DFT results

Formula & System & Theory & Remark & Electric quadrupole coupling constant C_Q of the O-17 nucleus [MHz] \\
\hline
amorphous InGaZnO4 & O atom (bonded to 1 Ga and 2 Zn; to 1 In, 1 Ga and 1 Zn without the defect; 2.18 Å from the defect) at an O vacancy (charge +2; the missing O was bonded to 1 In, 1 Ga and 1 Zn; nearest metals Zn at 2.3 Å, In at 2.6 Å, Ga at 2.7 Å, Zn at 3.2 Å and In at 3.4 Å) & LAK on r²SCAN geometries & such values missed their lab check; a learned potential made the glass & 4.21 \\